DFT results

Compound	Space group	Functional	Result
NiO4Te	#109	r2SCAN+U	largest altermagnetic splitting 0.56 eV; mean altermagnetic splitting 0.114 eV; lead of the best altermagnetic order over the best other 0.5 meV per magnetic atom
lanthanum gadolinium antimonide LaGdSb	#139	r²SCAN	volume 31.9 Å³ per atom